Calculated properties

crystal; symmetry; case; functional; substitution energy E_sub [eV]
CuTi2S4; I41/amd; Zr-on-Ti substitution (Zr_{Ti}), 1 in every 8 substituted; PBEsol; -0.5